Computed values

- reaction Mo((CH3)3CN)2(N(CH3)2)2* → Mo((CH3)3CN)(N(CH3)2)2* + (CH3)3CN* on Mo(110) precovered with 4.6 O per nm², cell cross-section 1.75 nm^2: harmonic transition-state theory on optB88-vdW//rev-vdW-DF2 (remark: the same calculation in rev-vdW-DF2 missed its lab check on clean surfaces' barriers; may be too fast, as any rise to the separated fragments isn't counted) log10(k1/s⁻¹), forward step, T = 200 °C 8.1, log10(k1/s⁻¹), forward step, T = 300 °C 9.0, log10(k1/s⁻¹), forward step, T = 400 °C 9.6, log10 of the probability of reaction per impinging gas molecule at 300 °C, provided the layer does not block it 0.0
- the reaction AlCpI* → AlI* + (Cp)* on Al-terminated θ-CuAl2(001): harmonic transition-state theory on optB88-vdW//rev-vdW-DF2 (remark: the same calculation in rev-vdW-DF2 missed its lab check on barriers) log10(k1/s⁻¹), forward step, T = 200 °C 9.8, log10(k1/s⁻¹), forward step, T = 300 °C 9.9, log10(k1/s⁻¹), forward step, T = 400 °C 10.0, log10 of the reverse rate constant in s⁻¹ at 300 °C, per site at unit coverages 9.7